Computed values

[DFT-HSE06] LiMoO₃(OH)·H₂O (No. 4): calculated E_g^dir = 3.91 eV
[DFT-HSE06] Cs₃TlF₆ (No. 14): calculated E_g^dir = 5.99 eV
[DFT-r2SCAN] K₂ZrTeO₆ (No. 225): calculated E_g^dir = 3.10 eV
[DFT-HSE06] PbFCl-type CaBrF (No. 129): calculated E_g^dir = 6.61 eV
[DFT-HSE06] NaAs (P21/c): calculated E_g^dir = 1.23 eV
[DFT-r2SCAN] Na₂CdO₂ (No. 60): calculated E_g^dir = 1.48 eV
[DFT-HSE06] Na₅InO₄ (No. 111): calculated E_g^dir = 3.05 eV
[DFT-HSE06] GeNF (No. 198): calculated E_g^dir = 3.44 eV
[DFT-HSE06] SrAuN (No. 62): calculated E_g^dir = 1.43 eV
[DFT-HSE06] Cs₂BeTiO₄ (No. 44): calculated E_g^dir = 5.49 eV
[DFT-HSE06] Li₃TaS₄ (No. 121): calculated E_g^dir = 3.99 eV
[DFT-HSE06] stibnite-type Bi₂S₃: calculated E_g^dir = 2.00 eV, calculated electronic band gap E_g with SOC included = 1.46 eV [measured: band gap 1.3 eV (orthorhombic); Bi2S3 (Pnma): smallest direct gap 1.7 eV (electrodeposited film)]